## BaAl2SnO6 (space group No. 155), under 6 GPa
PBEsol results
remark: doubtful: the gap is so narrow that the bands may be inverted
average electron effective mass: 0.17 m0

## Mg5Hg2SeTe6 (space group Imm2)
PBE results
atomic volume: 33.9 A^3/atom

## Cs2Cd3N2Se (space group No. 191)
PBE results
c-axis length: 7.072 Å
ρ: 3.929 g/cm³
average distance from each atom to its closest neighbor: 2.652 Å

## Sb4Se3Te3, free-standing 2D crystal, uniaxial Δa/a0 = +0.75%, with a the shortest lattice vector
PBEsol results
EA: 4.80 eV

## TaRuCoAl (space group No. 99)
r2SCAN results
atomic volume: 13.8 A^3/atom

## Hf2Ti3N5 (space group No. 12), -1% isotropic strain within the (001) plane
r2SCAN results
unit-cell parameter a: 9.663 Å
b: 4.329 Å
c-axis length: 6.899 Å
ρ: 9.206 g/cm³
average distance from each atom to its closest neighbor: 2.141 Å
minimum first-shell distance around N: 2.122 Å

## AlTaO4 (space group Pbcn), +0.5% biaxial strain in the (001) plane
PBEsol results
hole eff. mass (directional harmonic avg.): 1.465 m0
E_strain: 0.567 meV per atom
average in-plane stress (tensile positive): 2.123 GPa

## CrCl3, sheet
PBEsol results
valence band maximum below the vacuum level: 6.47 eV

## MnPdNi2 (space group No. 47)
PET-OMat-S (machine-learned potential) results
max. Γ phonon freq. (computed cell): 288.1 1/cm

## Ga2TaNbN4 (space group No. 187)
PBE results
remark: doubtful: the gap is so narrow that the bands may be crossed or inverted
computed lowest direct bandgap: 0.391 eV

## ZrSiO4 (space group P-421m), at 2.5 GPa
PBE0@PBE results
computed VBM–CBM gap: 5.51 eV
observed: ZrSiO4 (amorphous) at ambient pressure: band gap = 6.0 eV

## HfSi3O8 (space group No. 143), under 1.5 GPa
r2SCAN results
hole eff. mass (directional harmonic avg.): 2.267 m0